Calculated properties

Cu2AuAl (space group Fm-3m, cubic), at 5 GPa | PBEsol | lowest zone-center optical phonon frequency (negative if imaginary): 168.1 cm⁻¹